monoclinic Ag₂VO(P₂O₇) (P2₁/c)
functional: r2SCAN+U
band gap pressure coefficient: 0.3 meV/GPa
computed change in band gap per unit volumetric strain: -0.02 eV
computed hydrostatic deformation potential of the lowest direct gap (dE/d ln V): 0.57 eV
log-log slope of magnetic moment versus volume: -0.09
bulk modulus −V(∂P/∂V): 68.6 GPa

tetragonal ordered AgGa₀.₅Al₀.₅Se₂ (I-4)
functional: r2SCAN+rVV10
band gap pressure coefficient: 50.5 meV/GPa
computed change in band gap per unit volumetric strain: -3.09 eV
computed hydrostatic deformation potential of the lowest direct gap (dE/d ln V): -3.09 eV
bulk modulus −V(∂P/∂V): 61.3 GPa